Q: What does DFT-r2SCAN give for La2GdAuO6 (No. 2)?
A: The electric field gradient (EFG) Vzz at gold nuclei is 12.9 ×10²¹ V/m², the ηQ(Au) is 0.15, the Au quadrupolar coupling constant CQ (absolute value) is 171 MHz and the max. NQR freq. (Au) is 85.9 MHz.

Q: What does DFT-r2SCAN give for Ba3Pt2Ga2 (No. 71)?
A: The electric field gradient (EFG) Vzz at platinum nuclei is -29.9 ×10²¹ V/m² and the ηQ(Pt) is 0.03.

Q: What does r2SCAN+U give for Na3Cu2IrO6 (No. 12)?
A: The electric field gradient (EFG) Vzz at iridium nuclei is -15.3 ×10²¹ V/m² and the ηQ(Ir) is 0.58.

Q: What does DFT-r2SCAN give for Sc4CuAu2Zn (No. 166)?
A: The electric field gradient (EFG) Vzz at gold nuclei is 0.32 ×10²¹ V/m² and the ηQ(Au) is 0.00.